Computed values

| compound | space group | system | theory | remark | result |
|---|---|---|---|---|---|
| VRh2Pt | Ama2 | neutral Rh-on-V antisite, 32-atom cell, from the pure elements | r2SCAN | - | E$_f$ 2.17 eV |
| AlIn$_2$Sb$_3$ | Cmc2$_1$, #36 | Ge-for-Al substitution, 1 in 4 | vdW-DF2 | doubtful: it includes the strain energy of another functional's geometry | ΔE$_{sub}$ 0.34 eV |
| AlCo$_2$MnSc$_2$ | C2/m, #12 | - | PET-OMat-S (machine-learned potential) | - | shear modulus (VRH average) 51.87 GPa; VRH-averaged elastic modulus E 133.4 GPa; highest Γ-point phonon frequency of the simulation cell 399.4 cm^-1; mixing energy relative to Sc$_2$Mn$_3$Al and Sc$_2$Co$_3$Al in the R$\bar{3}$m structure -6.392 meV/atom; Poisson's ratio (Voigt–Reuss–Hill average) 0.285; aggregate compressional wave velocity V$_P$ 5.637 km s⁻¹ |
| ScZr4Cu | P4/mmm | (101) surface, 12.3 Å film | r2SCAN+SOC | doubtful: it includes the strain energy of another functional's geometry | surface energy 1.78 J/m² |
| Mo3Zn | Pm-3n | - | HSE06 | - | electronic density of states near the Fermi level (within about 0.4 eV) 0.519 states/eV per atom |
| InMg$_3$Pd | - | (001)-cut slab, about 9 Å thick (on the ordered crystal's own axes), with Tl for the outermost In | TM | doubtful | electronic density of states near the Fermi level (within about 0.2 eV) 0.556 states/eV per atom |
| Cu$_2$MgO$_8$P$_2$ | C2, #5 | neutral O vacancy (site 3 of 4), 52-atom cell | PBEsol | - | total magnetic moment per cell 6 μB; highest spin magnetic moment among all atomic sites 0.607 μB |
| (11$\bar{2}$0)-oriented InPY$_2$ surface | R$\bar{3}$m, #166 | 7.7 Å film | PBEsol | - | electronic density of states near the Fermi level (within about 0.2 eV) 0.704 states/eV per atom |